formula	space group	theory	result
MgNi₂As₂	#12	r2SCAN meta-GGA	Ni quadrupolar coupling constant C_Q (absolute value) 6.25 MHz; highest NQR transition frequency for Ni 3.43 MHz; main component V_zz of the EFG tensor at As 14.1 ×10²¹ V/m²; quadrupole asymmetry parameter for arsenic 0.03; As quadrupolar coupling constant C_Q (absolute value) 106 MHz; highest NQR transition frequency for As 53.1 MHz
RbNa₂B₆O₁₀Br	#62	r2SCAN meta-GGA	Br quadrupolar coupling constant C_Q (absolute value) 6.74 MHz; highest NQR transition frequency for Br 3.51 MHz
Ti₆MnSb₂	#189	r2SCAN meta-GGA	Sb quadrupolar coupling constant C_Q (absolute value) 74.9 MHz; highest NQR transition frequency for Sb 22.5 MHz
LaCmO₂Br₂	#99	r²SCAN+rVV10	O quadrupolar coupling constant C_Q (absolute value) 0.666 MHz; highest NQR transition frequency for O 0.181 MHz
Zr₂Co₅B₄	#69	r2SCAN meta-GGA	B quadrupolar coupling constant C_Q (absolute value) 0.913 MHz; highest NQR transition frequency for B 0.490 MHz
Ti₆MoPd	#139	r2SCAN meta-GGA	Pd quadrupolar coupling constant C_Q (absolute value) 38.6 MHz; highest NQR transition frequency for Pd 11.6 MHz
CrNi₆Al	#123	r2SCAN meta-GGA	Al quadrupolar coupling constant C_Q (absolute value) 0.183 MHz; highest NQR transition frequency for Al 0.055 MHz
Au7GaBi2	P-4m2	r2SCAN meta-GGA	Bi quadrupolar coupling constant C_Q (absolute value) 145 MHz; highest NQR transition frequency for Bi 24.1 MHz
Pt₈Zn₂Al	#12	r2SCAN meta-GGA	Al quadrupolar coupling constant C_Q (absolute value) 4.06 MHz; highest NQR transition frequency for Al 1.11 MHz
C₁₈H₁₈BNO	#2	r²SCAN+rVV10	O quadrupolar coupling constant C_Q (absolute value) 10.4 MHz; highest NQR transition frequency for O 2.95 MHz; main component V_zz of the EFG tensor at N -3.04 ×10²¹ V/m²; quadrupole asymmetry parameter for nitrogen 0.78; N quadrupolar coupling constant C_Q (absolute value) 1.50 MHz; highest NQR transition frequency for N 1.42 MHz
Ti₂Co₂Ag	#127	r2SCAN meta-GGA	Co quadrupolar coupling constant C_Q (absolute value) 34.9 MHz; highest NQR transition frequency for Co 7.48 MHz; main component V_zz of the EFG tensor at Ag 10.7 ×10²¹ V/m²; quadrupole asymmetry parameter for silver 0.00
Zr₃NiIr₂InGa₂	#38	r2SCAN meta-GGA	In quadrupolar coupling constant C_Q (absolute value) 145 MHz; highest NQR transition frequency for In 23.1 MHz; main component V_zz of the EFG tensor at Ga 3.43 ×10²¹ V/m²; quadrupole asymmetry parameter for gallium 0.59; Ga quadrupolar coupling constant C_Q (absolute value) 14.2 MHz; highest NQR transition frequency for Ga 7.49 MHz
NaMgPuCl₆	#163	r²SCAN+U	Mg quadrupolar coupling constant C_Q (absolute value) 0.114 MHz; highest NQR transition frequency for Mg 0.031 MHz; main component V_zz of the EFG tensor at Cl -5.62 ×10²¹ V/m²; quadrupole asymmetry parameter for chlorine 0.16; Cl quadrupolar coupling constant C_Q (absolute value) 11.1 MHz; highest NQR transition frequency for Cl 5.57 MHz
Sc₂HfTaC₄	#10	r2SCAN meta-GGA	Ta quadrupolar coupling constant C_Q (absolute value) 401 MHz; highest NQR transition frequency for Ta 78.7 MHz
RbCo₂PdBr₈	#2	r²SCAN+U+rVV10	Co quadrupolar coupling constant C_Q (absolute value) 13.2 MHz; highest NQR transition frequency for Co 2.70 MHz
CuZn₂GeSe₄	#121	r2SCAN meta-GGA	Zn quadrupolar coupling constant C_Q (absolute value) 1.30 MHz; highest NQR transition frequency for Zn 0.389 MHz; main component V_zz of the EFG tensor at Ge -0.91 ×10²¹ V/m²; quadrupole asymmetry parameter for germanium 0.00; Ge quadrupolar coupling constant C_Q (absolute value) 4.33 MHz; highest NQR transition frequency for Ge 0.721 MHz
Ti₄Sn₂CN	#164	r2SCAN meta-GGA	N quadrupolar coupling constant C_Q (absolute value) 0.173 MHz; highest NQR transition frequency for N 0.129 MHz
NiV₂Te₅	#63	r²SCAN+rVV10	V quadrupolar coupling constant C_Q (absolute value) 3.99 MHz; highest NQR transition frequency for V 0.853 MHz
LaNi₂Al	#51	r2SCAN meta-GGA	Al quadrupolar coupling constant C_Q (absolute value) 5.70 MHz; highest NQR transition frequency for Al 1.65 MHz
Ba2SrCaO4	P2/m	r2SCAN meta-GGA	Ca quadrupolar coupling constant C_Q (absolute value) 1.30 MHz; highest NQR transition frequency for Ca 0.279 MHz
CoNi2Cu	Pmmm	r2SCAN meta-GGA	Ni quadrupolar coupling constant C_Q (absolute value) 5.21 MHz; highest NQR transition frequency for Ni 2.76 MHz; main component V_zz of the EFG tensor at Cu -0.44 ×10²¹ V/m²; quadrupole asymmetry parameter for copper 0.27; Cu quadrupolar coupling constant C_Q (absolute value) 2.32 MHz; highest NQR transition frequency for Cu 1.17 MHz
CaY₂ScAs₄	#10	r2SCAN meta-GGA	Sc quadrupolar coupling constant C_Q (absolute value) 1.53 MHz; highest NQR transition frequency for Sc 0.327 MHz
NaCr(CO3)(SO4)	P21	r²SCAN+U	S quadrupolar coupling constant C_Q (absolute value) 1.57 MHz; highest NQR transition frequency for S 0.786 MHz
Rb₂NiI₅	#107	r²SCAN+U+rVV10	Ni quadrupolar coupling constant C_Q (absolute value) 29.4 MHz; highest NQR transition frequency for Ni 14.7 MHz
Na4CuAgP2	C2/m	r2SCAN meta-GGA	Cu quadrupolar coupling constant C_Q (absolute value) 50.5 MHz; highest NQR transition frequency for Cu 25.5 MHz; main component V_zz of the EFG tensor at Ag -22.7 ×10²¹ V/m²; quadrupole asymmetry parameter for silver 0.29; main component V_zz of the EFG tensor at P 2.21 ×10²¹ V/m²; quadrupole asymmetry parameter for phosphorus 0.28
C₁₄H₁₂ClN₃OS	#2	r²SCAN+rVV10	S quadrupolar coupling constant C_Q (absolute value) 34.1 MHz; highest NQR transition frequency for S 19.2 MHz; main component V_zz of the EFG tensor at Cl 34.3 ×10²¹ V/m²; quadrupole asymmetry parameter for chlorine 0.13; Cl quadrupolar coupling constant C_Q (absolute value) 67.8 MHz; highest NQR transition frequency for Cl 34.0 MHz
Mg₃₀NiMnO₃₂	#123	r²SCAN+U	Mn quadrupolar coupling constant C_Q (absolute value) 0.405 MHz; highest NQR transition frequency for Mn 0.122 MHz
BaLa₃Ru	#12	r2SCAN meta-GGA	Ru quadrupolar coupling constant C_Q (absolute value) 81.5 MHz; highest NQR transition frequency for Ru 22.1 MHz
La₂AuO₂	#139	r2SCAN meta-GGA	O quadrupolar coupling constant C_Q (absolute value) 0.330 MHz; highest NQR transition frequency for O 0.099 MHz
CsKTl₂Br₄	#10	r²SCAN+rVV10	K quadrupolar coupling constant C_Q (absolute value) 0.565 MHz; highest NQR transition frequency for K 0.323 MHz
La₂Mn₂C₃	#12	r2SCAN meta-GGA	Mn quadrupolar coupling constant C_Q (absolute value) 32.4 MHz; highest NQR transition frequency for Mn 9.30 MHz
NH₄LiBeF₄	#33	r2SCAN meta-GGA	Be quadrupolar coupling constant C_Q (absolute value) 0.120 MHz; highest NQR transition frequency for Be 0.060 MHz; main component V_zz of the EFG tensor at N -0.56 ×10²¹ V/m²; quadrupole asymmetry parameter for nitrogen 0.76; N quadrupolar coupling constant C_Q (absolute value) 0.278 MHz; highest NQR transition frequency for N 0.262 MHz